Simulation summary

When a defect pair of Al-site Si and an Al-site vacancy in 2H-AlN (charge -1, spin 1/2, about C1 symmetry, nucleus: Al with 4 N at 1.86 to 1.89 Å, 1.88 Å from the atom with the most spin) is calculated with PBEsol on HSE06 geometries, the quadrupole coupling constant CQ(²⁷Al) is -4.13 MHz and the net spin within the atom's Voronoi cell is 0.005 electrons.